crystal; symmetry; system; method; remark; enthalpy of formation [eV atom⁻¹]; lab value
Cu4AgSc; F-43m, #216; -; hybrid DFT (HSE06); -; -0.20; -
ZnCaBaSe3; Cm, #8; -; MACE-MPA-0 (machine-learned potential); -; -1.51; -
AlFeCr7Ta3; P3m1, #156; -; SOGGA; -; -0.13; -
ZnSnPb2Se4; Pm, #6; -; PET-OMat-S (machine-learned potential); -; -0.44; -
Be3Cd4S6Se; R3m, #160; -; hybrid DFT (HSE06); -; -0.74; -
cubic LaAlO3; Pm-3m; -; DFT (r2SCAN); -; -3.68; LaAlO3 (perovskite, R-3c): formation enthalpy = -1801.6 kJ/mol (298 K)
Al2OsB2; P4/mbm, #127; -; optB86b-vdW; -; -0.24; -
Fe6PtPdIr2; P4mm; -; DFT (r2SCAN); "not the ground state; doubtful: it relaxed to a cell whose proportions differ from the given one's by over 8%"; -0.13; -
InPd3AuNi; P-6m2, #187; -; RPA@r2SCAN; -; -0.20; -
Pb2FeHfO6; Fm-3m, #225; -; TM; doubtful: it includes the strain energy of another functional's geometry; -1.94; -
SnY3N; Pm-3m, #221; -; SevenNet-l3i5 (machine-learned potential); -; -1.14; -
HfBr2I2; Cmmm; -; HSE06+D3(BJ); doubtful: it includes the strain energy of another functional's geometry; -1.52; -
Ag4SF2; I4/mmm, #139; -; DFT (LDA); -; -0.57; -
MoCo2Al; Fm-3m; -; RPA@PBEsol; doubtful: it includes the strain energy of another functional's geometry; -0.13; -
Mn2STe; Pmc21; -; MACE-MPA-0 (machine-learned potential); -; -0.32; -
SnCd3Pb2Se6; P3m1, #156; -; DFT-PBEsol; -; -0.49; -
AuPt6Cr; P4/mmm, #123; FM ordering; DFT-PBEsol; -; -0.11; -
Cu7Co3; Cm, #8; -; DFT (r2SCAN); doubtful: it includes the strain energy of another functional's geometry; 0.10; -
Bi2Ba3Se7; I4/mmm, #139; -; DFT (r2SCAN); -; -1.18; -
NiMnSb2O8; Cmmm; -; DFT (r2SCAN); -; -1.65; -
YLuCu4O8; I-4; -; SevenNet-l3i5 (machine-learned potential); -; -1.68; -
AlInZn3Se6; R3, #146; -; r2SCAN+D3(BJ); doubtful: it includes the strain energy of another functional's geometry; -0.83; -
ZrV3Co4Ge4; Pm; -; MACE-MPA-0 (machine-learned potential); -; -0.40; -
SnZnCdO4; P2/m, #10; -; MACE-MPA-0 (machine-learned potential); -; -1.53; -